Simulation summary

formula & space group & theory & remark & mixing energy relative to Cs$_2$SnBrCl$_3$I$_2$ and Rb$_2$SnBrCl$_3$I$_2$ in the Fmm2 structure [meV per atom] \\
\hline
CsRbSnBrCl$_3$I$_2$ & C2 & DFT-PBEsol & doubtful: the cell and its end members may not have kept one structure & -2.508 \\